Formula & Space group & experiment & Theory & Remark & Calculated band gap [eV] \\
\hline
Al$_4$PtSrSi$_2$ & P4/mmm & - & DFT-PBE & - & 0.00 \\
ordered LiSr$_{0.5}$Ca$_{1.5}$ & P6/mmm & - & DFT-r2SCAN & - & 0.00 \\
BaCsCl$_3$ & Pnma & - & DFT-PBE & - & 5.11 \\
TaThN$_3$ & Pnma & - & DFT-HSE06 & - & 1.53 \\
BeMgBaF$_6$ & F$\bar{4}$3m & - & DFT-HSE06 & - & 9.94 \\
tetragonal FeHfTaO6 & P42nm & - & DFT-PBE & - & 0.86 \\
Rb3Au3As2 & R-3m & - & DFT-HSE06 & - & 1.69 \\
Li$_2$B$_2$O$_3$F$_2$ & P2$_1$ & - & DD-r2SCANH & - & 11.22 \\
GaZnAsTe & R3m & - & DFT-HSE06 & - & 0.79 \\
Mn$_2$O$_3$ & C2/c & Mn2O3 (ζ, perovskite, P-1): band gap 0.45 eV (direct) & r2SCAN+U+rVV10 & - & 1.04 \\
Hg$_2$TlSbTe$_4$ & C2 & - & DFT-HSE06 & - & 0.45 \\
YbIn2S4 & Cccm & - & DFT-HSE06 & - & 1.52 \\
ZnBiO$_2$Cl & P2$_1$/m & - & HSE06+D3 & - & 4.62 \\
Cr$_2$ScRbO$_8$ & P$\bar{3}$m1 & - & DFT-HSE06 & - & 3.70 \\
Tl5Se2I & I4/mcm & - & HSE06+D3 & - & 0.88 \\
BaMgSiS4 & I222 & - & DD-r2SCANH with spin-orbit coupling & - & 5.37 \\
Rb$_2$AsTe$_3$ & P$\bar{1}$ & - & DFT-HSE06 & - & 1.34 \\
delafossite CrAgO$_2$ & - & band gap 1.68 eV & DFT-PBE & - & 0.88 \\
Bi$_2$KCl$_7$ & Cmmm & - & DFT-HSE06 & - & 2.70 \\
YF3 & P63/mmc & - & DFT-HSE06 & - & 7.15 \\
AlLuCs$_2$O$_4$ & I$\bar{4}$ & - & DD-RSH-CAM with spin-orbit coupling & - & 6.90 \\
AgTe$_2$I & P2$_1$/c & - & DFT-HSE06 & - & 1.72 \\
AlNi$_6$Ta & P$\bar{6}$m2 & - & DFT-r2SCAN & - & 0.00 \\
TiHfBa$_2$O$_6$ & Fm$\bar{3}$m & BaHf0.5Ti0.5O3 (alloy, amorphous): optical gap 4.6 eV (film, direct allowed transition fit, spectroscopic ellipsometry) & DFT-HSE06 & - & 3.99 \\
Pt$_6$Ni$_4$LaSr & P6/mmm & - & DFT-r2SCAN & - & 0.00 \\
Co$_2$KO$_4$ & P2$_1$/m & - & DFT-HSE06 & - & 2.04 \\
NbSm$_6$Na$_9$O$_{16}$ & P2/m & - & DFT-HSE06 & 4f levels left out & 5.33 \\
Sc$_2$HgF$_8$ & C2/m & - & DFT-HSE06 & - & 5.40 \\
AlGaRb$_2$H$_4$ & Pmma & - & DFT-HSE06 & - & 1.41 \\
ScKS$_2$ & R$\bar{3}$m & - & r2SCAN+rVV10 & - & 2.08 \\
PdMnLa$_2$O$_6$ & R$\bar{3}$ & - & r2SCAN+U & - & 0.63 \\
Tl2Ag2TeS & Pmn21 & - & r2SCAN+rVV10 & - & 0.61 \\